Simulation summary

| Compound | Space group | Theory | Number of electrons in occupied 4p states per Rb atom | Normalized first moment of the occupied Rb 4p projected density of states about the VBM [eV] | Number of electrons in occupied 4s states per Ga atom | Normalized first moment of the occupied Ga 4s projected density of states about the VBM [eV] | Number of electrons in occupied 4p states per Ga atom | Number of electrons in occupied 6d states per Th atom |
|---|---|---|---|---|---|---|---|---|
| RbGaThBr6 | P-31c, trigonal | r2SCAN+rVV10 | 6.0 | -9.81 | 2.0 | -2.50 | 0.9 | 2.1 |